1. L10 MnPt, under uniaxial strain of +2.25% in the [100] direction, other dimensions fixed: r²SCAN magnetization M 0.00 Bohr magnetons per atom
2. Np2Pt2In (space group P4/mbm): LDA (VWN) (remark: not the ground state) magnetization M 1.44 Bohr magnetons per atom
3. MoRaF6 (space group R-3m, rhombohedral), biaxially strained by +2% in the (11-20) plane: r²SCAN magnetization M 0.25 Bohr magnetons per atom
4. MnIr2Sn (space group Fm-3m), on the lattice of MnIr2Ga: AM05 magnetization M 1.20 Bohr magnetons per atom
5. CoIr3Ge2 (space group P3m1): r²SCAN magnetization M 0.21 Bohr magnetons per atom
6. CoFCl (space group P21/m), spins parallel: TASK magnetization M 1.00 Bohr magnetons per atom
7. SrCaRu2O6 (space group P4/mmm): r²SCAN magnetization M 0.42 Bohr magnetons per atom
8. MnCa2SbO6 (space group C2/m, monoclinic), strained +1.2% in shear between [001] and [010]: HSE06 (remark: not the ground state) magnetization M 0.40 Bohr magnetons per atom
9. MgFe2O4 (space group Imma): HSE06 magnetization M 0.00 Bohr magnetons per atom [measured: MgFe2O4 (spinel, Fd-3m): saturation moment per atom 0.157 μB (extrapolated to 0 K)]
10. RuCaBa2Se6 (space group I4/m, tetragonal), biaxially strained by -2.4% in the (001) plane: r²SCAN magnetization M 0.00 Bohr magnetons per atom
11. GaNiPtCo (space group P4/nmm, tetragonal): GGA-PBEsol magnetization M 0.43 Bohr magnetons per atom
12. FeS6F2 (space group P-1, triclinic), ferromagnetically ordered: LDA magnetization M 0.44 Bohr magnetons per atom
13. VPbO2 (space group R-3m): GGA-PBEsol magnetization M 0.44 Bohr magnetons per atom
14. TiKF2Cl2 (space group P4/mmm, tetragonal): HSE06 magnetization M 0.17 Bohr magnetons per atom
15. Gd4Rb3CsS8 (space group R-3m, rhombohedral): HSE06 magnetization M 1.75 Bohr magnetons per atom
16. Mn2GeSe4 (space group I-42m, tetragonal), -1.6% strain applied along the [001] axis: HSE06 magnetization M 0.00 Bohr magnetons per atom
17. NiBa2Ge2O7 (space group P-42_1m, tetragonal): WC magnetization M 0.17 Bohr magnetons per atom
18. SnNiCo2 (space group P4/mmm, tetragonal): LDA (remark: doubtful: it relaxed to a cell whose proportions differ from the given one's by over 8%) magnetization M 0.48 Bohr magnetons per atom
19. Cu4AuU (space group F-43m, cubic): OFR2 magnetization M 0.04 Bohr magnetons per atom
20. PdUSb2 (space group P4/nmm, tetragonal): LDA magnetization M 0.00 Bohr magnetons per atom
21. BaNiO3 (barium nickelate) (space group Pm-3m, cubic): GGA-PBEsol magnetization M 0.27 Bohr magnetons per atom
22. GdSn3 (space group P4/mmm), -1.5% uniaxial strain along [110]: LDA magnetization M 0.00 Bohr magnetons per atom
23. Mo2CoGe (space group F-43m): LDA magnetization M 0.18 Bohr magnetons per atom
24. KH3Cu2S2O10 (space group C2/m, monoclinic): GGA-PBEsol magnetization M 0.11 Bohr magnetons per atom
25. Cu2USr2S5 (space group C2/m, monoclinic), +1% strain applied along the [001] axis: HSE06 magnetization M 0.20 Bohr magnetons per atom
26. NiCd2O3 (space group P-3m1, trigonal), moments aligned in the same direction: HSE06 magnetization M 0.33 Bohr magnetons per atom
27. Al3CrCd2O8 (space group R-3m, rhombohedral): GGA-PBEsol magnetization M 0.21 Bohr magnetons per atom
28. Tl2MnF5 (space group P4/mmm): LDA+U magnetization M 0.50 Bohr magnetons per atom
29. AlRh2Fe (space group P4/mmm, tetragonal), constrained to the FeRh2In lattice: SCAN+rVV10 magnetization M 1.13 Bohr magnetons per atom
30. GaNi7 (space group I4/mmm, tetragonal), constrained to the Fe7Ga lattice: HSEsol magnetization M 0.75 Bohr magnetons per atom
31. wolframite-type iron tungstate, biaxially strained by +2.25% in the (001) plane: r2SCAN+SOC magnetization M 0.67 Bohr magnetons per atom
32. CrCsTe2 (space group R3m, rhombohedral), at 0.5 gigapascals: HSE06 magnetization M 0.75 Bohr magnetons per atom